Simulation summary

gaseous SnMe(OMe)2⁺, singlet, cation of: dimethoxo(methyl)tin by ωB97X-D3(BJ) -> central atom–ligand distance d(Sn–C) 2.086 Å, central atom–ligand distance d(Sn–O) 1.892 Å, C–Sn–O angle 121 degrees, angle O-Sn-O 118 degrees
gaseous Sn(tBu)(NMe2)2, name: (tert-butyl)bis(dimethylamido)tin by ωB97X-D3(BJ) -> central atom–ligand distance d(Sn–C) 2.208 Å, central atom–ligand distance d(Sn–N) 2.040 Å, smallest C–Sn–N bond angle 103 degrees, widest angle at tin between Sn–C and Sn–N bonds 108 degrees, angle N-Sn-N 101 degrees
gaseous SnEtCl⁺, doublet, cation of: chloro(ethyl)tin by ωB97X-D3(BJ) -> central atom–ligand distance d(Sn–C) 2.372 Å, internuclear separation R(Sn–Cl) 2.277 Å, C–Sn–Cl angle 99 degrees
gaseous SnMe(NMe2)3 by PBE0-D3(BJ) -> Sn-C bond length (central atom to ligand) 2.135 Å, Sn-N bond length (central atom to ligand) 2.029 Å, intrinsic atomic orbital partial charge on the central tin 1.41 e, Q_Bader of the central Sn 2.02 e
gaseous Sn(iPr)(NMe2)2, name: bis(dimethylamido)(isopropyl)tin by ωB97X-D3(BJ) -> central atom–ligand distance d(Sn–C) 2.187 Å, central atom–ligand distance d(Sn–N) 2.037 Å, smallest C–Sn–N bond angle 103 degrees, widest angle at tin between Sn–C and Sn–N bonds 105 degrees, angle N-Sn-N 102 degrees
gaseous SnPh4 by PBE0-D3(BJ) -> Sn-C bond length (central atom to ligand) 2.135 Å, intrinsic atomic orbital partial charge on the central tin 1.09 e, Q_Bader of the central Sn 1.65 e
gaseous SnMe3(NH2)⁺, doublet, cation of: amidotrimethyltin by ωB97X-D3(BJ) -> central atom–ligand distance d(Sn–C) 2.109 Å, internuclear separation R(Sn–N) 2.248 Å, smallest angle subtended at tin by two bonded carbon atoms 117 degrees, largest angle subtended at Sn by two C atoms 119 degrees, smallest C–Sn–N bond angle 98 degrees, widest angle at tin between Sn–C and Sn–N bonds 99 degrees
gaseous SnMe2, name: dimethyltin by ωB97X-D3(BJ) -> central atom–ligand distance d(Sn–C) 2.178 Å, angle C-Sn-C 93 degrees
gaseous Sn(CH2SiMe3)Cl3⁺, doublet, cation of: trichloro(trimethylsilylmethyl)tin by ωB97X-D3(BJ) (remark: the ion is at best metastable) -> central atom–ligand distance d(Sn–C) 2.139 Å, shortest central atom–ligand distance d(Sn–Cl) 2.261 Å, largest Sn–Cl separation between centre and ligand 2.300 Å, smallest C–Sn–Cl bond angle 104 degrees, widest angle at tin between Sn–C and Sn–Cl bonds 113 degrees, smallest angle subtended at tin by two bonded chlorine atoms 108 degrees
gaseous SnMe3(SiH3)⁺, doublet, cation of: trimethyl(silyl)tin by ωB97X-D3(BJ) -> central atom–ligand distance d(Sn–C) 2.111 Å, internuclear separation R(Sn–Si) 2.838 Å, angle C-Sn-C 118 degrees, smallest C–Sn–Si bond angle 97 degrees, widest angle at tin between Sn–C and Sn–Si bonds 98 degrees
gaseous SnMe2(OH)2⁺, doublet, cation of: dihydroxodimethyltin by ωB97X-D3(BJ) -> central atom–ligand distance d(Sn–C) 2.085 Å, central atom–ligand distance d(Sn–O) 2.046 Å, angle C-Sn-C 137 degrees, smallest C–Sn–O bond angle 104 degrees, widest angle at tin between Sn–C and Sn–O bonds 111 degrees, angle O-Sn-O 65 degrees
gaseous SnMe3(SMe) by PBE0-D3(BJ) -> Sn-C bond length (central atom to ligand) 2.145 Å, Sn-S bond length (central atom to ligand) 2.415 Å, intrinsic atomic orbital partial charge on the central tin 1.13 e, Q_Bader of the central Sn 1.61 e
gaseous SnMe2F2, name: difluorodimethyltin by ωB97X-D3(BJ) -> central atom–ligand distance d(Sn–C) 2.106 Å, central atom–ligand distance d(Sn–F) 1.924 Å, angle C-Sn-C 127 degrees, C–Sn–F angle 106 degrees, angle F-Sn-F 103 degrees
gaseous SnMe3⁻, singlet, anion of: trimethyltin by ωB97X-D3(BJ) -> central atom–ligand distance d(Sn–C) 2.229 Å, smallest angle subtended at tin by two bonded carbon atoms 93 degrees, largest angle subtended at Sn by two C atoms 94 degrees
gaseous Sn(nBu)Cl2⁺, singlet, cation of: butyldichlorotin by ωB97X-D3(BJ) -> central atom–ligand distance d(Sn–C) 2.106 Å, central atom–ligand distance d(Sn–Cl) 2.249 Å, smallest C–Sn–Cl bond angle 123 degrees, widest angle at tin between Sn–C and Sn–Cl bonds 126 degrees, angle Cl-Sn-Cl 110 degrees
gaseous Sn(vinyl)2⁺, doublet, cation of: divinyltin by ωB97X-D3(BJ) -> central atom–ligand distance d(Sn–C) 2.097 Å, angle C-Sn-C 120 degrees
gaseous SnMeI3, name: triiodo(methyl)tin by ωB97X-D3(BJ) -> internuclear separation R(Sn–C) 2.114 Å, central atom–ligand distance d(Sn–I) 2.627 Å, C–Sn–I angle 111 degrees, angle I-Sn-I 108 degrees
gaseous SnMe2Br2⁺, doublet, cation of: dibromodimethyltin by ωB97X-D3(BJ) -> central atom–ligand distance d(Sn–C) 2.096 Å, central atom–ligand distance d(Sn–Br) 2.540 Å, angle Br-Sn-Br 69 degrees, Br–Sn–C angle 109 degrees, angle C-Sn-C 134 degrees
gas-phase ligand-exchange reaction Sn(CH₃)₄ + AlH₃ → SnH(CH₃)₃ + AlH₂(CH₃) by ωB97X-D3(BJ) -> Sn–C interatomic distance for the bond that reacts in the first reactant 2.14 Å, Sn–C Mayer bond order in the first reactant (reacting bond) 1.02, first reactant's Hirshfeld charge on tin 0.52 e, length of the aluminum–hydrogen bond that reacts in the second reactant 1.59 Å, MBO of the reacting Al–H bond in reactant 2 0.95, Hirshfeld partial charge on the Al atom of the second reactant 0.49 e
gaseous SnMeCl3, name: trichloro(methyl)tin by ωB97X-D3(BJ) -> internuclear separation R(Sn–C) 2.102 Å, central atom–ligand distance d(Sn–Cl) 2.297 Å, C–Sn–Cl angle 112 degrees, angle Cl-Sn-Cl 107 degrees
gaseous SnEt by PBE0-D3(BJ) -> Sn-C bond length (central atom to ligand) 2.199 Å, intrinsic atomic orbital partial charge on the central tin 0.28 e, Q_Bader of the central Sn 0.43 e
gaseous SnEt2⁺, doublet, cation of: diethyltin by ωB97X-D3(BJ) -> central atom–ligand distance d(Sn–C) 2.154 Å, angle C-Sn-C 114 degrees
gaseous SnMe(OMe)⁺, doublet, cation of: methoxo(methyl)tin by ωB97X-D3(BJ) -> central atom–ligand distance d(Sn–C) 2.208 Å, internuclear separation R(Sn–O) 1.896 Å, C–Sn–O angle 104 degrees
gaseous SnMe(NMe2)2⁺, singlet, cation of: bis(dimethylamido)(methyl)tin by ωB97X-D3(BJ) -> central atom–ligand distance d(Sn–C) 2.094 Å, central atom–ligand distance d(Sn–N) 1.937 Å, smallest C–Sn–N bond angle 120 degrees, widest angle at tin between Sn–C and Sn–N bonds 121 degrees, angle N-Sn-N 119 degrees